DFT results

rev-vdW-DF2 run on atomic B on the TiN(100) surface, B at 1.4 at./nm², strongest binding site finished: frozen-host frequency of the lowest-lying of the three vibrational modes of the boron atom = 200 cm-1, ν_mid(B) (middle of 3 modes, fixed host) = 204 cm-1, B local vibrational mode (LVM) frequency, highest of three, host frozen = 959 cm-1
r²SCAN run on an extra B atom in amorphous Ta36Si14N50, in one cell, at the most stable site, with nearby atoms Si 2.05, Si 2.15, Ta 2.29, Ta 2.44, Ta 2.59, Ta 2.63, Ta 2.69, Ta 2.92 Å away (remark: a learned potential made the glass) finished: B vib. freq. (lowest of 3, fixed host) = 369 cm-1, ν2 of B (fixed host, ν1 ≤ ν2 ≤ ν3) = 494 cm-1, ν_max of the three B modes (host fixed) = 648 cm-1
r²SCAN run on additional B atom in a-Ta2N, in one cell, at the most stable site, with nearby atoms Ta 2.30, Ta 2.40, Ta 2.43, Ta 2.43, Ta 2.46, Ta 2.47, Ta 2.48, Ta 2.83 Å away (remark: a most stable site has a host atom moved to another place, and a lower one may have been missed; a learned potential made the glass) finished: B vib. freq. (lowest of 3, fixed host) = 435 cm-1, ν2 of B (fixed host, ν1 ≤ ν2 ≤ ν3) = 468 cm-1, ν_max of the three B modes (host fixed) = 608 cm-1
rev-vdW-DF2 run on TS for B penetration into the Al/Co-terminated CoAl(110) surface, 1.5 × 10¹⁴ B atoms/cm², between the preferred subsurface site in the top 2.15 Å and the preferred site 2.15–4.3 Å deep finished: vibrational wavenumber of B in the frozen host (lower of two modes normal to the path) = 658 cm-1, wavenumber ν̃ of the higher of two localised B modes across the path in a static lattice = 771 cm-1